* diffusion of Pd along the Σ9 (221)[1$\bar{1}$0] symmetric tilt grain boundary of fcc Au: RPBE (remark: the same calculation in r2SCAN missed its lab check; may depend on the cell's width) Pd interstitial(cy) migration barrier along [1$\bar{1}$0] 0.52 eV, Pd interstitial(cy) migration barrier along [11$\bar{4}$] 0.55 eV